Formula  Symmetry  Theory  D(E) averaged from about 0.4 eV below to about 0.4 eV above E_F [states/eV per atom]
Ru2Co2PtSi10  R3m, rhombohedral  SCAN  0.333